Calculated properties

Within DD-PBE0 on HSE06 geometries, Ti on Al's site next to Zn on Al's site in wurtzite AlN (space group P63mc) (charge -1, spin 1/2, about Cs symmetry, nucleus: Zn with 4 N at 2.00 to 2.05 Å, part of the defect, 2.95 Å from the atom with the most spin) is found to have a quadrupole coupling eQVzz/h of ⁶⁷Zn of 9.34 MHz and a net spin on the atom (in its Voronoi cell) of 0.003 electrons.
Mg replacing Zr neighboring Si replacing Zr in monoclinic zirconium oxide (space group P2_1/c, #14) (charge -1, spin 1/2, about C1 symmetry, nucleus: O with 3 Zr at 2.06 to 2.18 Å, 2.51 Å from the atom with the most spin) was studied in r²SCAN on HSE06 geometries (remark: this charge is never the stable one; the sign means little, as η is near 1), where its quadrupole coupling eQVzz/h of ¹⁷O equals -1.35 MHz.
La/F co-substituted polar orthorhombic Hf0.5Zr0.5O2, La at 12.5% of the cation sublattice and F at 6.25% of the anion sublattice (stress-free, one Hf14Zr14La4O60F4 SQS, monodomain, 1 = long axis, 3 = polarization direction with fluorite as the nonpolar reference) was studied in LDA (remark: not checked against measurements), where its elastic constant C44 equals 81 GPa, its elastic constant C55 equals 78 GPa and its elastic constant C66 equals 100 GPa.
Within rev-vdW-DF2, the band of the symmetric C-H stretch of CH2 bonded to C and Ru (2 modes per cell) at the reacting site after the step O-H* + Ru(EtCp)(dmpd) → O-Ru(dmpd)* + EtCpH (dmpd = 2,4-dimethylpentadienyl) on α-cristobalite SiO2(101) surface with 4.9 single silanol groups per nm² (1.6 nm² per periodic cell) (remark: not checked against measurements; the product may have lower forms) is found to have an infrared intensity (per cell, field normal to the surface) of 0.6 km/mol.
A Si atom (bonded to 1 O at 1.65 Å, 2 Si at 2.32 to 2.35 Å and 1 Sb at 2.63 Å; bonded to the added Sb; 0.6 Å into the Si0.75Ge0.25 from the Si0.75Ge0.25/SiO2 interface at the channel's lower face) at a Si dangling bond (backed by two Ge and one Si) with Sb in place of the Si (charge 0; 0.2 Å into the Si0.75Ge0.25 from the Si0.75Ge0.25/SiO2 interface at the channel's lower face) in a stack of HfO2/SiO2/Si0.75Ge0.25(001) (channel strained to Si) was studied in r²SCAN ΔSCF on HSE06 geometries (remark: atoms' shifts narrowly missed their lab check; one small model of the interface; the alloy is an ordered stand-in; the frozen core made Si's shifts 12% too large in test molecules), where its core-level Si 2p binding-energy shift (relative to the same atom without the defect) equals -0.01 eV.
Ordered Si-for-In substitution (1 per 8 In sites) in indium(III) phosphide (space group F-43m, #216) (neutral In7SiP8 supercell, space group F-43m) was studied in r²SCAN, where its mean lattice constant a (of the host's cell) equals 5.852 Å.
the aqueous cleavage of the Si-Si bond of Si(OH)2-Si on an edge of a ten-atom cage cut from silicon and capped with H, as on a (100) face (a cluster model of silicon) by OH⁻ with N(CH3)4⁺ (3 further explicit waters, etchant at 1 mol/L, its parts already together, associative path) was studied in ωB97M-V/SMD//B3LYP-D4 (remark: this method missed its lab check), where its electronic energy of the product complex relative to the separated reactants equals -179.0 kJ/mol.
An ordered monolayer of the aminosilane C15H35NOSi (O-H* + R-SiMe2(NMe2) → O-SiMe2R* + HNMe2, R = 11-hydroxyundecyl) on 4H-polytype SiC(0001) with every topmost Si atom bearing one OH (3.05 molecules/nm², 1 per cell) was studied in rev-vdW-DF2 (remark: this kind of calculation missed its lab check; on the hexagonally stacked one of this polytype's two terraces), where its monolayer thickness (from the uncoated surface's top atom to the molecules', not counting H) equals 12.1 Å.
Within LAK with a full core hole on r²SCAN geometries, an O atom (neighbours Ga at 1.91 Å (which has 4 O), Zn at 1.98 Å (4 O), Zn at 2.12 Å (4 O), Zn at 2.13 Å (5 O); 2.46 Å from the defect) at an O vacancy (charge +2; the missing O was bonded to 1 In, 1 Ga and 2 Zn; nearest metals Zn at 1.5 Å, Ga at 2.3 Å, In at 2.4 Å, Ga at 3.2 Å and Zn at 3.3 Å) in reduced-density amorphous InGaZnO4 (ρ = 5.53 g cm⁻³) (1 eV line broadening, absolute energy scale set by the measured peak of ZnO) (remark: not checked against measurements; a learned potential made the glass) is found to have a peak cross-section of the O K-edge absorption (1st of 3 peaks) of 1.16 Mb, a peak cross-section of the O K-edge absorption (2nd of 3 peaks) of 1.02 Mb and a peak cross-section of the O K-edge absorption (3rd of 3 peaks) of 0.41 Mb.
Within HSE06, Rh replacing Hf in hafnium zirconate (space group Pc, #7) (net spin moment: 1 μB for charge -2, 0 μB for charge -3, metastable defect configuration for charge -2) (remark: such values missed their lab check) is found to have an emission width at 0 K (electron capture at charge -2) of 0.52 eV.
Within rev-vdW-DF2, the band of the symmetric C-H stretch of CH3 bonded to Si (3 modes per cell) at the reacting site after the step O-H* + SiMe3(NMe2) → O-SiMe3* + HNMe2 on hydroxylated bixbyite Y2O3(111), with 3.1 bridging OH per nm² (1.9 nm² cell) (remark: not checked against measurements; the product may have lower forms) is found to have an infrared intensity (per cell, field normal to the surface) of 4.2 km/mol.
the dissociation of adsorbed MoO2Cl2 into adsorbed MoOCl2 and O on Si-precovered Mo(321) (5.4 Si atoms per nm²) (slab cell with a surface area of 1.11 nm²) was studied in rev-vdW-DF2 (remark: this method missed its lab check on clean surfaces' barriers), where its energy of the transition state relative to the gas-phase reactant equals -3.56 eV and its energy of the transition state less that on the clean surface, both relative to the gas equals 2.33 eV.